Simulation summary

OH-terminated amorphous HfO2 (6.7 OH nm⁻²), surface Hf atom (bonded to 6 O, and to I of the adsorbate; 3.2 Å below the adsorbate-free surface's top heavy atom) beside reacted SiI4 (split into I3Si (on O) and I (on Hf)), coverage 0.84 per nm²; PBEsol ΔSCF on r²SCAN+rVV10 geometries (remark: its lab check passed, but had no case like this; one small patch, and a learned potential made the glass; its calibration, in a metal, may not carry over; other products may be lower; less sure for a transition metal in a compound); Hf 4f7/2 BE (vs. E_vac of the adsorbate-free surface, one-point calibration to experiment): 20.46 eV